First-principles data

elementary step acac* + CH3OH* -> Hacac* + CH3O* on the Mo(111) surface, Hacac: acetylacetone (enol), acac: acetylacetonate
functional: rev-vdW-DF2
remark: the saddle has no imaginary mode on a rigid slab
TS O···H distance (bond cleavage): 1.35 angstrom
O···H distance in the TS geometry (bond making): 1.11 angstrom
net adsorbate charge at the transition state from Bader analysis: -1.75 e
ZPVE correction to the forward barrier height: -0.07 eV

bond scission of adsorbed CCHOH that gives CCHO* and H* on ruthenium (0001)
functional: rev-vdW-DF2
TS O···H distance (bond cleavage): 1.46 angstrom
abs(ν_imag) at the TS, rigid slab: 1158 1/cm
net adsorbate charge at the transition state from Bader analysis: -0.55 e
ZPVE correction to the forward barrier height: -0.21 eV